DFT results

DFT (r2SCAN) gives Zr₂Rh₄Zn₃ intermetallic (space group C2/m, No. 12) a Bader volume averaged over Zr sites of 12.5 Å³, a Bader volume averaged over Rh sites of 18.5 Å³ and a Bader volume averaged over Zn sites of 13.0 Å³.
DFT (r2SCAN) gives PtAgZn₂ intermetallic (space group Fm-3m, No. 225) a Bader volume averaged over Pt sites of 20.6 Å³, a Bader volume averaged over Ag sites of 15.9 Å³ and a Bader volume averaged over Zn sites of 11.3 Å³.
r2SCAN+U+rVV10 gives the nickel cobalt chloride Ni₂CoCl₆ (space group C2/m, No. 12) a Bader volume averaged over Ni sites of 10.0 Å³, a Bader volume averaged over Co sites of 10.3 Å³ and a Bader volume averaged over Cl sites of 25.3 Å³.
DFT (r2SCAN) predicts that YHfCu₂Ga₂ intermetallic (space group P-6m2, No. 187) has a Bader volume averaged over Y sites of 16.4 Å³, a Bader volume averaged over Hf sites of 14.4 Å³, a Bader volume averaged over Cu sites of 17.5 Å³ and a Bader volume averaged over Ga sites of 20.1 Å³.